Computed values

Q: What does r2SCAN + T-matrix and Boltzmann transport give for the point defect Te(C) in 4H-SiC (4H polytype, quasi-cubic (k) C site, charge +2, no free-carrier scattering, averaged over directions) (remark: this method missed its lab check on dopants that give free carriers; the defect's scattering is probably a little low)?
A: The defect concentration giving ΔκL/κL,0 = −10% at 300 K is 1.1e+18 per cm³ and the defect concentration giving ΔκL/κL,0 = −50% at 300 K is 3.4e+19 per cm³.

Task: estimate the PBEsol (partly with r2SCAN force constants) + T-matrix and Boltzmann transport result for the point defect Zn(Al) in α-Al₂O₃ (charge -1, no free-carrier scattering, averaged over directions) (remark: the same calculation in r2SCAN missed its lab check on dopants that give free carriers; the defect's scattering is probably a little low).
Answer: defect concentration giving ΔκL/κL,0 = −10% at 300 K 3.8e+19 per cm³ and defect concentration giving ΔκL/κL,0 = −50% at 300 K 7.8e+20 per cm³

Q: What does HSE06 (partly with r2SCAN force constants) + T-matrix and Boltzmann transport give for a vacancy on the N sublattice of 2H-AlN (charge +3, no free-carrier scattering, averaged over directions) (remark: the same calculation in r2SCAN missed its lab check on dopants that give free carriers; the defect's scattering is probably a little low; a lower structure may have been missed; this charge state may not be the stable one)?
A: The defect concentration giving ΔκL/κL,0 = −10% at 300 K is 4.2e+18 per cm³ and the defect concentration giving ΔκL/κL,0 = −50% at 300 K is 6.1e+19 per cm³.

Q: What does r2SCAN + T-matrix and Boltzmann transport give for the point defect Ru(Si) in zincblende GeSi (ordered model, neutral) (remark: this method missed its lab check; the real, disordered material conducts heat much less well)?
A: The defect concentration giving ΔκL/κL,0 = −10% at 300 K is 3.7e+18 per cm³ and the defect concentration giving ΔκL/κL,0 = −50% at 300 K is 6.5e+19 per cm³.

Task: estimate the HSE06 (partly with r2SCAN force constants) + T-matrix and Boltzmann transport result for the point defect Hg(Ga) in wurtzite GaN (charge -1, no free-carrier scattering, averaged over directions) (remark: the same calculation in r2SCAN missed its lab check on dopants that give free carriers; the defect's scattering is probably a little low; from a small supercell, whose images affect the defect strongly).
Answer: defect concentration giving ΔκL/κL,0 = −10% at 300 K 2.1e+18 per cm³ and defect concentration giving ΔκL/κL,0 = −50% at 300 K 5.5e+19 per cm³

Task: estimate the r2SCAN + T-matrix and Boltzmann transport result for the point defect P(Mg) in MgO in Fm3̄m, #225 (charge +3, no free-carrier scattering) (remark: this method missed its lab check on dopants that give free carriers; the defect's scattering is probably a little low).
Answer: defect concentration giving ΔκL/κL,0 = −10% at 300 K 3.4e+19 per cm³ and defect concentration giving ΔκL/κL,0 = −50% at 300 K 6.7e+20 per cm³

Task: estimate the r2SCAN + T-matrix and Boltzmann transport result for V on In's site in ZnInGaO4 in R3m (ordered model, charge +2, no free-carrier scattering, averaged over directions) (remark: this method missed its lab check on dopants that give free carriers; the defect's scattering is probably a little low; the change in the bonds probably reaches beyond the atoms calculated; the real, disordered material conducts heat much less well).
Answer: defect concentration giving ΔκL/κL,0 = −10% at 300 K 2.6e+19 per cm³ and defect concentration giving ΔκL/κL,0 = −50% at 300 K 5.3e+20 per cm³

Q: What does HSE06 (partly with r2SCAN force constants) + T-matrix and Boltzmann transport give for the point defect Gd(In) in ZB InP (neutral) (remark: the same calculation in r2SCAN missed its lab check)?
A: The defect concentration giving ΔκL/κL,0 = −10% at 300 K is 1.3e+18 per cm³ and the defect concentration giving ΔκL/κL,0 = −50% at 300 K is 3.4e+19 per cm³.

Q: What does PBEsol (partly with r2SCAN force constants) + T-matrix and Boltzmann transport give for the point defect Ta(In) in zincblende InAs in F4̄3m, #216 (charge +2, no free-carrier scattering) (remark: the same calculation in r2SCAN missed its lab check on dopants that give free carriers; the defect's scattering is probably a little low; the change in the bonds probably reaches beyond the atoms calculated; from a small supercell, whose images affect the defect strongly; the host's gap nearly or wholly closes in this functional)?
A: The defect concentration giving ΔκL/κL,0 = −10% at 300 K is 8.2e+18 per cm³ and the defect concentration giving ΔκL/κL,0 = −50% at 300 K is 1.2e+20 per cm³.

Task: estimate the PBEsol (partly with r2SCAN force constants) + T-matrix and Boltzmann transport result for the point defect Se(Si) in diamond cubic Si in Fd3̄m, #227 (charge +2, no free-carrier scattering) (remark: the same calculation in r2SCAN missed its lab check on dopants that give free carriers; from a small supercell, whose images affect the defect strongly).
Answer: defect concentration giving ΔκL/κL,0 = −10% at 300 K 7.6e+18 per cm³ and defect concentration giving ΔκL/κL,0 = −50% at 300 K 1.6e+20 per cm³

Task: estimate the HSE06 (partly with r2SCAN force constants) + T-matrix and Boltzmann transport result for the point defect Co(B) in c-BP (charge +1, 1 unpaired electron, no free-carrier scattering) (remark: the same calculation in r2SCAN missed its lab check on dopants that give free carriers; leaves out scattering by the defect's spin or reorientation; rough, as its spin state depends on the k-points).
Answer: defect concentration giving ΔκL/κL,0 = −10% at 300 K 5.7e+17 per cm³ and defect concentration giving ΔκL/κL,0 = −50% at 300 K 1.1e+19 per cm³

Task: estimate the r2SCAN + T-matrix and Boltzmann transport result for the point defect Alᵢ in diamond-cubic Ge (charge +1, no free-carrier scattering) (remark: this method missed its lab check on dopants that give free carriers).
Answer: defect concentration giving ΔκL/κL,0 = −10% at 300 K 1.4e+19 per cm³ and defect concentration giving ΔκL/κL,0 = −50% at 300 K 2.9e+20 per cm³

Q: What does PBEsol (partly with r2SCAN force constants) + T-matrix and Boltzmann transport give for the point defect As(Zn) in wurtzite ZnO (charge +3, no free-carrier scattering, averaged over directions) (remark: the same calculation in r2SCAN missed its lab check on dopants that give free carriers; the defect's scattering is probably a little low)?
A: The defect concentration giving ΔκL/κL,0 = −10% at 300 K is 8.4e+18 per cm³ and the defect concentration giving ΔκL/κL,0 = −50% at 300 K is 1.4e+20 per cm³.

Task: estimate the HSE06 (partly with r2SCAN force constants) + T-matrix and Boltzmann transport result for the point defect As(O) in bromellite (BeO) (charge -1, no free-carrier scattering, averaged over directions) (remark: the same calculation in r2SCAN missed its lab check on dopants that give free carriers; the defect's scattering is probably a little low; the change in the bonds probably reaches beyond the atoms calculated).
Answer: defect concentration giving ΔκL/κL,0 = −10% at 300 K 4.4e+18 per cm³ and defect concentration giving ΔκL/κL,0 = −50% at 300 K 5.2e+19 per cm³

Task: estimate the PBEsol (partly with r2SCAN force constants) + T-matrix and Boltzmann transport result for the point defect Y(C) in cubic diamond (C) (charge -1, no free-carrier scattering) (remark: the same calculation in r2SCAN missed its lab check on dopants that give free carriers; from a small supercell, whose images affect the defect strongly).
Answer: defect concentration giving ΔκL/κL,0 = −10% at 300 K 1.1e+18 per cm³ and defect concentration giving ΔκL/κL,0 = −50% at 300 K 1.5e+19 per cm³

Task: estimate the r2SCAN + T-matrix and Boltzmann transport result for the point defect Ca(In) in bixbyite In₂O₃ in Ia3̄, #206 (C2-symmetric In site, charge -1, no free-carrier scattering) (remark: this method missed its lab check on dopants that give free carriers; the defect's scattering is probably a little low).
Answer: defect concentration giving ΔκL/κL,0 = −10% at 300 K 2.7e+20 per cm³

Q: What does PBEsol (partly with r2SCAN force constants) + T-matrix and Boltzmann transport give for Ca on Sn's site in rutile SnO2 in P42/mnm (charge -2, no free-carrier scattering, averaged over directions) (remark: the same calculation in r2SCAN missed its lab check on dopants that give free carriers; the defect's scattering is probably a little low)?
A: The defect concentration giving ΔκL/κL,0 = −10% at 300 K is 4.2e+19 per cm³ and the defect concentration giving ΔκL/κL,0 = −50% at 300 K is 6.4e+20 per cm³.

Q: What does r2SCAN + T-matrix and Boltzmann transport give for a vacancy on the O sublattice of α-Ga₂O₃ (neutral, averaged over directions) (remark: this method missed its lab check; may not be converged in the phonon mesh; the change in the bonds probably reaches beyond the atoms calculated; a lower structure may have been missed; this charge state may not be the stable one)?
A: The defect concentration giving ΔκL/κL,0 = −10% at 300 K is 5.4e+19 per cm³.

Task: estimate the PBEsol (partly with r2SCAN force constants) + T-matrix and Boltzmann transport result for F on P's site in zinc-blende AlP in F-43m (neutral, F relaxed off the site, like an interstitial beside a vacancy) (remark: the same calculation in r2SCAN missed its lab check).
Answer: defect concentration giving ΔκL/κL,0 = −10% at 300 K 3.9e+18 per cm³ and defect concentration giving ΔκL/κL,0 = −50% at 300 K 6.3e+19 per cm³

Q: What does PBEsol (partly with r2SCAN force constants) + T-matrix and Boltzmann transport give for the point defect F(As) in zincblende GaAs (neutral, F relaxed off the site, like an interstitial beside a vacancy) (remark: the same calculation in r2SCAN missed its lab check)?
A: The defect concentration giving ΔκL/κL,0 = −10% at 300 K is 5.6e+18 per cm³ and the defect concentration giving ΔκL/κL,0 = −50% at 300 K is 8.2e+19 per cm³.

Task: estimate the PBEsol (partly with r2SCAN force constants) + T-matrix and Boltzmann transport result for the point defect Hf(Si) in beta-Si₃N₄ (neutral, averaged over directions) (remark: the same calculation in r2SCAN missed its lab check; this method makes the pure crystal's conductivity far too high; a defect's relative effect may be much too large).
Answer: defect concentration giving ΔκL/κL,0 = −10% at 300 K 1.6e+18 per cm³ and defect concentration giving ΔκL/κL,0 = −50% at 300 K 3e+19 per cm³

Task: estimate the HSE06 (partly with r2SCAN force constants) + T-matrix and Boltzmann transport result for the point defect O(As) in zincblende AlAs (charge +1, O relaxed off the site, no free-carrier scattering) (remark: the same calculation in r2SCAN missed its lab check on dopants that give free carriers; the defect's scattering is probably a little low).
Answer: defect concentration giving ΔκL/κL,0 = −10% at 300 K 2.8e+18 per cm³ and defect concentration giving ΔκL/κL,0 = −50% at 300 K 3.5e+19 per cm³

Q: What does HSE06 (partly with r2SCAN force constants) + T-matrix and Boltzmann transport give for the point defect Ta(B) in BN in F4̄3m, #216 (charge +2, no free-carrier scattering) (remark: the same calculation in r2SCAN missed its lab check on dopants that give free carriers; the defect's scattering is probably a little low; from a small supercell, whose images affect the defect strongly)?
A: The defect concentration giving ΔκL/κL,0 = −10% at 300 K is 2.2e+18 per cm³ and the defect concentration giving ΔκL/κL,0 = −50% at 300 K is 3.2e+19 per cm³.

Task: estimate the PBEsol (partly with r2SCAN force constants) + T-matrix and Boltzmann transport result for the point defect B(Ga) in zincblende GaP (neutral) (remark: the same calculation in r2SCAN missed its lab check).
Answer: defect concentration giving ΔκL/κL,0 = −10% at 300 K 1.1e+19 per cm³ and defect concentration giving ΔκL/κL,0 = −50% at 300 K 1.4e+20 per cm³